Simulation summary

At the AM05 level, tetragonal strontium copper hafnium oxide SrCuHfO<sub>4</sub> (I4mm) shows a mean atomic volume of 12.3 A^3/atom.
At the DFT-PBE level, HfZrO4 (P-4m2) (-0.75% biaxial strain in the (001) plane) shows a mean atomic volume of 11.3 A^3/atom.
According to GFN1-xTB (tight binding), rhombohedral GeSi<sub>4</sub>C<sub>5</sub> (R3m) has a mean atomic volume of 11.5 A^3/atom.
According to DFT-PBE, tetragonal barium scandium niobium oxide Ba<sub>2</sub>ScNbO<sub>6</sub> (P4/mmm) has a mean atomic volume of 14.5 A^3/atom.
According to DFT-PBEsol, trigonal iron nickel telluride FeNiTe<sub>2</sub> (P-3m1) has a mean atomic volume of 17.1 A^3/atom.
According to DFT-r2SCAN, rhombohedral gallium aluminum oxide GaAlO<sub>3</sub> (R-3) has a mean atomic volume of 9.1 A^3/atom.
At the PBE+U level, Cr3BTeO9 (P63) shows a mean atomic volume of 10.3 A^3/atom.
According to MEAM (force field), orthorhombic Fe<sub>3</sub>CoNi<sub>8</sub> intermetallic (Pmmm) (-1.2% (001) biaxial strain) has a mean atomic volume of 11.1 A^3/atom.